1. SnSiGe2 (P-4m2), +2.4% uniaxial strain parallel to [001]: DFT-PBEsol lowest zone-centre optic mode frequency (negative when imaginary) 44.01 cm-1
2. SiGe (Ama2), +1.6% uniaxial strain along [100], other dimensions held: Tersoff (force field) lowest zone-centre optic mode frequency (negative when imaginary) 123.7 cm-1
3. platinum disulphide (PtS2) (P-3m1), under biaxial strain of +2% in the (0001) plane: PBE+D3(BJ) lowest zone-centre optic mode frequency (negative when imaginary) 279.4 cm-1
4. CsCdN3O6 (R3): DFT-PBEsol lowest zone-centre optic mode frequency (negative when imaginary) 59.60 cm-1, orientationally averaged electronic relative permittivity ε_r,∞ 3.128, long-wavelength refractive index n_∞ averaged over polarisation directions 1.769, linear birefringence (e-ray index minus o-ray index) -0.004
5. calcium diiodide (CaI2) (Pnnm), +1.6% uniaxial strain parallel to [010]: DFT-PBEsol lowest zone-centre optic mode frequency (negative when imaginary) 33.94 cm-1, orientationally averaged electronic relative permittivity ε_r,∞ 3.981, long-wavelength refractive index n_∞ averaged over polarisation directions 1.995 [expt.: unstrained CaI2 (P-3m1): refractive index = 1.8 (at 410 nm)]
6. α-titanium, (0001)-plane biaxial strain: +2.4%, cell clamped out of plane: MEAM (force field) lowest zone-centre optic mode frequency (negative when imaginary) 169.5 cm-1
7. Ag3In (Pm-3m), on the lattice of Mg3In: DFT-PBE lowest zone-centre optic mode frequency (negative when imaginary) 36.47 cm-1
8. WMoSe4 (P-6m2), under biaxial strain of +3% in the (0001) plane: PET-MAD-S 1.6+D3(BJ) (machine-learned potential) lowest zone-centre optic mode frequency (negative when imaginary) 13.67 cm-1
9. Na2HgO2 (I4/mmm), sheared by +1.2% between the [100] and [001] axes: DFT-PBE lowest zone-centre optic mode frequency (negative when imaginary) 106.2 cm-1
10. Mg4GeSnO8 (P2/m), on the lattice of Mg4HfSnO8: DFT-PBEsol lowest zone-centre optic mode frequency (negative when imaginary) 97.06 cm-1, orientationally averaged electronic relative permittivity ε_r,∞ 3.677, long-wavelength refractive index n_∞ averaged over polarisation directions 1.918
11. VSi (Cmmm), keeping the TiSi lattice: DFT-PBEsol lowest zone-centre optic mode frequency (negative when imaginary) 76.57 cm-1
12. rutile zinc(II) fluoride (P42/mnm), under biaxial strain of +0.8% in the (001) plane: DFT-PBE lowest zone-centre optic mode frequency (negative when imaginary) 68.89 cm-1
13. CaF2-type nickel disilicide, -2.4% uniaxial strain parallel to [001]: DFT (LDA) lowest zone-centre optic mode frequency (negative when imaginary) 311.7 cm-1
14. Cd3Hg2S4Se (R3m): PET-OMat-S (machine-learned potential) lowest zone-centre optic mode frequency (negative when imaginary) 22.55 cm-1
15. Mn3ZnN (Pm-3m): PET-OMat-S (machine-learned potential) (remark: not the ground state) lowest zone-centre optic mode frequency (negative when imaginary) 182.2 cm-1
16. WZ indium monophosphide, +4.5% uniaxial strain parallel to [0001]: Vashishta (force field) lowest zone-centre optic mode frequency (negative when imaginary) 74.01 cm-1
17. Mg3ZnO4 (Pm-3m), 5 GPa: DFT (LDA) lowest zone-centre optic mode frequency (negative when imaginary) 192.1 cm-1, orientationally averaged electronic relative permittivity ε_r,∞ 3.656
18. WMoN2 (Cc): MACE-MPA-0 (machine-learned potential) (remark: doubtful) lowest zone-centre optic mode frequency (negative when imaginary) 72.22 cm-1
19. Zn8S4Se3Te (P3m1): Stillinger-Weber (force field) lowest zone-centre optic mode frequency (negative when imaginary) 30.16 cm-1
20. VRuSi (F-43m): DFT (LDA) lowest zone-centre optic mode frequency (negative when imaginary) 207.5 cm-1
21. rock-salt lanthanum monoarsenide, under biaxial strain of +1.5% in the (001) plane: DFT-PBE lowest zone-centre optic mode frequency (negative when imaginary) 104.5 cm-1
22. 2H-tungsten(IV) selenide (P63/mmc), under biaxial strain of +1.2% in the (0001) plane: PET-OMat-S+D3(BJ) (machine-learned potential) lowest zone-centre optic mode frequency (negative when imaginary) 21.93 cm-1
23. marcasite-type iron diselenide, +3% uniaxial strain parallel to [001]: DFT-PBEsol (remark: doubtful) lowest zone-centre optic mode frequency (negative when imaginary) 150.3 cm-1
24. cubic CaMoO3, keeping the SrMoO3 lattice: DFT-PBEsol lowest zone-centre optic mode frequency (negative when imaginary) -83.35 cm-1
25. InAlAsBi (R3m), keeping the InAlAsSb lattice: SevenNet-l3i5 (machine-learned potential) lowest zone-centre optic mode frequency (negative when imaginary) 20.57 cm-1
26. GaTaC2 (R3m): MACE-MPA-0 (machine-learned potential) lowest zone-centre optic mode frequency (negative when imaginary) 81.04 cm-1
27. W2MoSi6 (C222), +2.4% biaxial strain in the (100) plane, other dimensions held: MACE-MPA-0 (machine-learned potential) lowest zone-centre optic mode frequency (negative when imaginary) 106.0 cm-1
28. Ga2PAs (Pm): GFN1-xTB (tight binding) lowest zone-centre optic mode frequency (negative when imaginary) 50.24 cm-1
29. Pb2SSe (P3m1): PET-OMAD-S (machine-learned potential) lowest zone-centre optic mode frequency (negative when imaginary) 31.29 cm-1
30. InGaTe2, freestanding sheet: DFT-r2SCAN lowest zone-centre optic mode frequency (negative when imaginary) 36.07 cm-1
31. CdZnSe2 (R3m), under biaxial strain of +3% in the (0001) plane: PBEsol+D3 lowest zone-centre optic mode frequency (negative when imaginary) 42.14 cm-1
32. Cd2STe (P3m1): DFT-PBEsol lowest zone-centre optic mode frequency (negative when imaginary) 30.32 cm-1